[PET-OMAD-S (machine-learned potential)] In6PSb5 (P-3m1, no. 164): elastic tensor component C44 = 31.56 GPa, Poisson's ratio νH in the Hill approximation = 0.360, longitudinal acoustic velocity (polycrystalline average) = 3.317 km/s, transverse wave speed cT in a polycrystalline solid = 1.550 km/s, θD from elastic constants = 175.0 K
[PET-OMat-S (machine-learned potential)] V2TaC3 (P-62c, no. 190): elastic tensor component C44 = 110.6 GPa, maximum zone-centre vibrational frequency of the computational cell = 730.3 cm-1, Poisson's ratio νH in the Hill approximation = 0.283, longitudinal acoustic velocity (polycrystalline average) = 7.491 km/s, transverse wave speed cT in a polycrystalline solid = 4.124 km/s, θD from elastic constants = 634.1 K
[SevenNet-0 (machine-learned potential)] MoCrN2 (P3m1, no. 156): elastic tensor component C44 = 34.05 GPa, Poisson's ratio νH in the Hill approximation = 0.401
[DFT-PBEsol] In2Te5 (I4/m): elastic tensor component C44 = 12.36 GPa, Poisson's ratio νH in the Hill approximation = 0.197, longitudinal acoustic velocity (polycrystalline average) = 2.571 km/s, transverse wave speed cT in a polycrystalline solid = 1.580 km/s, θD from elastic constants = 162.0 K
[PET-OMAD-S (machine-learned potential)] MoZrN2 (P-6m2, no. 187): elastic tensor component C44 = 158.1 GPa, Poisson's ratio νH in the Hill approximation = 0.241, longitudinal acoustic velocity (polycrystalline average) = 7.915 km/s, transverse wave speed cT in a polycrystalline solid = 4.622 km/s, θD from elastic constants = 689.8 K
[DFT-PBEsol] Si3Ge2Sn (P3m1) (remark: doubtful): elastic tensor component C44 = 42.01 GPa, Poisson's ratio νH in the Hill approximation = 0.252, empirical-model Hv = 6.470 GPa
[rev-vdW-DF2] ordered In0.5Ga0.5Te (P-6m2, no. 187): elastic tensor component C44 = 8.22 GPa, Poisson's ratio νH in the Hill approximation = 0.251
[SevenNet-l3i5 (machine-learned potential)] FeMgB4 (P6/mmm, no. 191): elastic tensor component C44 = 35.02 GPa
[MACE-MPA-0 (machine-learned potential)] TiNbN2 (P-6m2): elastic tensor component C44 = 152.3 GPa, Poisson's ratio νH in the Hill approximation = 0.247, longitudinal acoustic velocity (polycrystalline average) = 8.717 km/s, transverse wave speed cT in a polycrystalline solid = 5.055 km/s, θD from elastic constants = 771.1 K
[PET-OMat-S+D3(BJ) (machine-learned potential)] TiBrCl (P4/nmm, no. 129): elastic tensor component C44 = 21.41 GPa, Poisson's ratio νH in the Hill approximation = 0.227, longitudinal acoustic velocity (polycrystalline average) = 4.992 km/s, transverse wave speed cT in a polycrystalline solid = 2.967 km/s, θD from elastic constants = 350.5 K
[DFT-PBE] LuYO3 (R3c, no. 161): elastic tensor component C44 = 71.09 GPa, Poisson's ratio νH in the Hill approximation = 0.296, longitudinal acoustic velocity (polycrystalline average) = 5.708 km/s, transverse wave speed cT in a polycrystalline solid = 3.074 km/s, θD from elastic constants = 422.6 K
[PET-OMAD-S (machine-learned potential)] ordered In0.5Ga0.5Sb (P3m1, no. 156): elastic tensor component C44 = 18.67 GPa, Poisson's ratio νH in the Hill approximation = 0.292, empirical-model Hv = 3.202 GPa, longitudinal acoustic velocity (polycrystalline average) = 3.577 km/s, transverse wave speed cT in a polycrystalline solid = 1.940 km/s, θD from elastic constants = 204.0 K